{"formula": "step ZrF4* + AlH3* → AlH3F* + ZrF3* on ZrAl3(110) (D0_23 structure, Al-terminated)", "xc": "rev-vdW-DF2", "remark": "this method missed its lab check", "Ea relative to separately adsorbed reactants [eV]": 1.28}
{"formula": "zinc-blende CdTe", "sg": "F-43m", "case": "interstitial Au", "xc": "r²SCAN+rVV10 with HSE06 band edges + a hydrogenic model with r²SCAN's band mass", "remark": "a lower state may be missing; spin-orbit coupling matters here, and is left out; less sure for a partly filled d or f shell", "transition level ε(+/0) measured from the VBM [eV]": 1.56, "transition level ε(+/0) measured down from the CBM [eV]": 0.01}
{"formula": "β-Si3N4(0001) with surface densities of 6.0 nm⁻² for NH2 and 6.0 nm⁻² for NH", "case": "band of the symmetric B-H stretch of BH2 bonded to B and N (2 modes per cell) at the reacting site after the step N-H* + B2H6 → N-B2H5* + H2, computational cell 1.5 nm² in area", "xc": "r²SCAN+rVV10", "remark": "not checked against measurements; the product may have lower forms", "surface-normal component of the infrared intensity per cell [km/mol]": 19}
{"formula": "HfO2(-111) (monoclinic, fluorinated, F coverage 18.3 nm⁻²)", "case": "F atom (bonded to Hf of the surface) of reacted SF4 (split into F3S (with no bond to the surface) and F (on Hf)), at a coverage of 0.76/nm²", "xc": "r²SCAN+rVV10", "remark": "the surface is metastable, as it has a lower form; other products may be lower", "distance from adsorbate F to the bonded surface Hf atom [angstrom]": 2.04, "vertical distance above the highest heavy atom of the adsorbate-free surface [angstrom]": -0.1}
{"formula": "zinc-blende GeSi", "case": "Au_Ge, ordered model, q = +1, n_def = 1×10²⁰ cm⁻³, T = 300 K, BTE-RTA without phonon-carrier scattering", "xc": "HSE06 (partly with r²SCAN force constants) + T-matrix and Boltzmann transport", "remark": "the same calculation in r2SCAN missed its lab check on dopants that give free carriers; rough, as its electronic state depends on the k-points; the real, disordered material conducts heat much less well; rough, as an atom is too loosely held to be harmonic; the force constants are rough", "frequency below which phonons carry 50% of the heat [THz]": 3.5, "phonon mean-free-path threshold below which 50% of heat conduction occurs [nm]": 26}
{"formula": "In-Zn-O in the amorphous phase (In:Zn at. ratio 5:1)", "case": "In atom (neighbours O at 2.11, 2.19, 2.24, 2.39 and 2.45 Å; H at 1.77 Å; nearest metal In at 3.30 Å; 1.77 Å from the defect) at an O vacancy holding two H (charge 0; as two H on metals; the missing O was bonded to 2 In and 1 Zn; nearest metals Zn at 1.9 Å, In at 2.2 Å, In at 2.4 Å, Zn at 3.2 Å and In at 3.4 Å)", "xc": "r²SCAN ΔSCF", "remark": "not checked against measurements; a learned potential made the glass; the structure isn't a minimum in HSE06", "In 3d XPS binding energy shift vs. the mean over In atoms in the defect-free film [eV]": -0.05}
{"formula": "formation of Ta(CH3O)4(HCHO) and NH3 from Ta(CH3O)5 and NH2 via gas-phase abstraction", "xc": "ωB97X-D3(BJ)", "R_C–H (reacting bond in reactant 1) [angstrom]": 1.10, "MBO(C–H) for the reacting bond in the first reactant": 0.96, "Hirshfeld atomic charge on tantalum in reactant 1 [e]": 0.87, "Hirshfeld charge of the reaction-site C atom in the first reactant [e]": -0.03}
{"formula": "Nb4N3", "sg": "No. 139", "case": "Ca_Nb, most stable of the symmetry-inequivalent sites", "xc": "PBEsol on r²SCAN geometries", "remark": "not checked against measurements", "solution energy of Ca relative to bulk Ca and bulk Nb [eV]": 0.56}
{"formula": "H-covered Ge(111)", "case": "reaction SnCl2(g) + H* → SnHCl2* (insertion in a surface bond) at a surface Ge atom, 1.25 nm² cell", "xc": "r²SCAN+rVV10", "remark": "not checked against measurements", "activation barrier from the adsorbed state [eV]": 1.31, "ΔE‡ measured from the infinitely separated reactants [eV]": 0.76, "barrier for the reverse reaction [eV]": 1.44, "overall energy barrier (largest rise from any state to a later one) [eV]": 1.31}
{"formula": "zinc-blende gallium arsenide", "sg": "No. 216", "case": "(Va_As–B_Ga) defect complex, q = +1, point group Cs", "xc": "RPBE at r²SCAN's lattice", "average distance between the defect B and its 3 neighbouring As atoms in a supercell of 64 lattice sites sampled at a single k-point [angstrom]": 2.050}
{"formula": "[1-10]-axis Σ9 asymmetric tilt GB with (552)/(-1-12) habit planes in body-centered cubic Ta", "xc": "DFT (r2SCAN)", "remark": "not checked against measurements; may depend on the cell's size", "W_sep (work of separation) [J m⁻²]": 4.42}
{"formula": "a-HfO2-coated a-InGa3Zn2O8", "case": "O atom (bonded to 1 Zn at 1.98 Å and 2 Hf at 1.98 to 2.08 Å; 2.8 Å from the defect's centre; 1.0 Å into the amorphous HfO2 from the interface) at an O vacancy with added 2 F (charge 0; 1.4 Å into the amorphous InGa3Zn2O8 from the interface) in a stack", "xc": "hybrid DFT (HSE06)", "remark": "one small model of the interface; includes a wider rearrangement of the stack", "O IAO charge (ground state) [e]": -0.90}